Computed values

rev-vdW-DF2 run on SiH3OC(CF3)(CHC(CF3)(O)) adsorbed on the Rh (100) facet (remark: some starts fell apart, so it may be short-lived) finished: r_max(C–F), adsorbate-internal bonds = 1.37 angstrom